Computed values

| crystal | case | theory | Nb-O distance (bond that the reaction breaks) [Å] | Nb-O Mayer bond order (bond that the reaction breaks) | Si-N distance (bond that the reaction breaks) [Å] | Si-N Mayer bond order (bond that the reaction breaks) | Nb-N distance (bond that the reaction forms) [Å] | Nb-N Mayer bond order (bond that the reaction forms) |
|---|---|---|---|---|---|---|---|---|
| intermediate of the gas-phase ligand exchange Nb(CH3O)5 + SiH3N(CH3)2 → Nb(N(CH3)2)(CH3O)4 + SiH3OCH3 | singlet, with both the reactant and the product bonds | ωB97X-D3(BJ) | 2.10 | 0.43 | 1.85 | 0.77 | 2.29 | 0.41 |